Formula  Space group  Case  Method  Remark  Result
Y$_{3}$Cu$_{4}$Al$_{2}$  C2/m  -  DFT-PBEsol  -  mean density of states in a window of roughly ±0.2 eV centred on E$_{F}$ 0.692 states/eV per atom
alpha-NbPd$_{3}$  -  -2.4% equibiaxial strain in (001)  SCAN  doubtful: the average over energy may be far from the value at the Fermi level itself, and can even change the other way  mean density of states in a window of roughly ±0.2 eV centred on E$_{F}$ 0.440 states/eV per atom
MgCu$_{2}$Zn$_{6}$  C2/m  -  DFT-HSE06  -  mean density of states in a window of roughly ±0.2 eV centred on E$_{F}$ 0.188 states/eV per atom
Pt$_{7}$Ni  Fm$\bar{3}$m  -2% axial strain in the [111] direction  DFT-PBEsol  -  mean density of states in a window of roughly ±0.2 eV centred on E$_{F}$ 1.639 states/eV per atom; spin polarization near the Fermi level -25.51 %; maximum atom-resolved spin moment 0.894 μ_B; strain energy per atom 4.729 meV atom⁻¹; uniaxial stress (+ tensile, − compressive) -5.431 GPa
NpPt$_{2}$Ge$_{2}$  I4/mmm  -  DFT-PBEsol  not the ground state  mean density of states in a window of roughly ±0.2 eV centred on E$_{F}$ 1.866 states/eV per atom; spin polarization near the Fermi level 53.60 %; elastic tensor component C$_{11}$ 162.6 GPa; elastic tensor component C$_{12}$ 85.95 GPa; elastic tensor component C$_{13}$ 149.1 GPa; elastic tensor component C$_{33}$ 232.7 GPa
SrCa$_{4}$Mg  P4/mmm  -  DFT (LDA)  -  mean density of states in a window of roughly ±0.2 eV centred on E$_{F}$ 1.185 states/eV per atom
Ba$_{3}$LaAg$_{4}$  R$\bar{3}$m  -  DFT-PBEsol  -  mean density of states in a window of roughly ±0.2 eV centred on E$_{F}$ 0.938 states/eV per atom
BaSr$_{2}$Ag$_{4}$  Immm  -  r²SCAN+SOC  -  mean density of states in a window of roughly ±0.2 eV centred on E$_{F}$ 0.474 states/eV per atom
La$_{2}$GaNiO$_{6}$  R$\bar{3}$  -  DFT-PBEsol  -  mean density of states in a window of roughly ±0.2 eV centred on E$_{F}$ 0.204 states/eV per atom; spin polarization near the Fermi level 89.75 %; maximum atom-resolved spin moment 0.745 μ_B
SrHg$_{2}$InBi  C2/m  +1% equibiaxial strain in (010)  LAK  doubtful  mean density of states in a window of roughly ±0.2 eV centred on E$_{F}$ 0.199 states/eV per atom
UNi2P2  I4/mmm  +0.75% uniaxial strain along [110]  PBEsol+SOC  -  mean density of states in a window of roughly ±0.2 eV centred on E$_{F}$ 1.341 states/eV per atom; maximum atom-resolved spin moment 1.202 μ_B; maximum absolute site-resolved orbital moment m$_{orb}$ 1.420 μ_B
NbMoCr3C2  Cm  -  MGGAC  doubtful: the average over energy may be far from the value at the Fermi level itself, and can even change the other way  mean density of states in a window of roughly ±0.2 eV centred on E$_{F}$ 0.576 states/eV per atom